Computed values

With HSE06 hybrid DFT, we obtain for AgBr2Cu (No. 115) a calculated smallest direct gap of 2.188 eV.

Calculations on HfO8Zr3 (No. 115) (+2.4% uniaxial strain along [110]) with HSE06@PBE yield a calculated smallest direct gap of 6.037 eV.

Experimentally, ZrO2 (tetragonal, P42/nmc) has a smallest direct gap of 5.87 eV (film, nanostructure, 5 nm layers in Al2O3 nanolaminate, Al2O3 absorption subtracted, optical transmission and reflection). Calculations on tetragonal zirconia (-1.6% biaxial strain in the (001) plane) with PBE0@PBE yield a calculated smallest direct gap of 7.017 eV.

Calculations on AlAsIn2P2 (No. 156) (+1.5% biaxial strain in the (0001) plane) with DFT-LDA yield a calculated smallest direct gap of 0.594 eV.